DFT results

Formula; System; Theory; Mean distance from N to 4 Ga neighbours (for the defect's N, 64-site cell, one k-point) [Å]
zinc-blende GaP; Te incorporated on the P sublattice paired with N incorporated on the P sublattice, Cs-symmetric defect, net charge +1; PBEsol at r2SCAN's lattice; 2.052